Calculated properties

At the ωB97X-D3(BJ) level, gaseous SiH3(vinyl)⁺ (doublet, cation of: vinylsilane) shows a vinyl ligand spin population (Hirshfeld analysis) of 0.88.